Calculated properties

| compound | symmetry | functional | result |
|---|---|---|---|
| orthorhombic GaPbKTe3 | Cmcm | r2SCAN+rVV10 | average QTAIM charge of K 0.81 e; average QTAIM charge of Pb 0.78 e; average QTAIM charge of Ga 0.64 e; average QTAIM charge of Te -0.74 e |
| triclinic C15H15Cl2N3O4 | P-1 | r2SCAN+rVV10 | average QTAIM charge of C 0.52 e; average QTAIM charge of H 0.09 e; average QTAIM charge of O -1.18 e; average QTAIM charge of N -1.31 e; average QTAIM charge of Cl -0.24 e |
| tetragonal Sn3InRh4Sr2 | P-4m2 | DFT-r2SCAN | average QTAIM charge of Sr 1.42 e; average QTAIM charge of Rh -0.96 e; average QTAIM charge of In 0.35 e; average QTAIM charge of Sn 0.21 e |
| monoclinic PtRh3Mn | P21/m | DFT-r2SCAN | average QTAIM charge of Mn 0.90 e; average QTAIM charge of Rh -0.11 e; average QTAIM charge of Pt -0.56 e |
| monoclinic Cd2PO4F | C2/c | DFT-r2SCAN | average QTAIM charge of Cd 1.46 e; average QTAIM charge of P 3.87 e; average QTAIM charge of O -1.50 e; average QTAIM charge of F -0.78 e |
| tetragonal Cu4Rh2Sr | I4/mmm | DFT-r2SCAN | average QTAIM charge of Sr 1.32 e; average QTAIM charge of Rh -0.47 e; average QTAIM charge of Cu -0.09 e |
| tetragonal Pt5MnSc4 | P4/mmm | DFT-r2SCAN | average QTAIM charge of Sc 1.68 e; average QTAIM charge of Mn 0.97 e; average QTAIM charge of Pt -1.54 e |
| monoclinic CsTlN2O6 | C2/c | DFT-r2SCAN | average QTAIM charge of Cs 0.92 e; average QTAIM charge of Tl 0.87 e; average QTAIM charge of N 0.88 e; average QTAIM charge of O -0.59 e |